Simulation summary

Crystal  System  Theory  Remark  Arrhenius activation energy of molecular desorption (250 °C) [eV]  Log10 of the rate constant of molecular desorption in s⁻¹ (150 °C)  Log10 of the rate constant of molecular desorption in s⁻¹ (250 °C)  Log10 of the rate constant of molecular desorption in s⁻¹ (350 °C)  Log10 of the rate constant of molecular desorption in s⁻¹ (450 °C)
methylated amorphous SiO2 (a model of SiOCH), with 2.8 Si-CH3 and 1.4 OH per nm²  pivalic acid adsorbed, 1.45 nm² cell  transition-state theory on rev-vdW-DF2//r²SCAN+rVV10  not checked against measurements; one patch of a glass that a learned potential made; the slab may have a lower form  0.71  9.1  10.8  11.9  12.6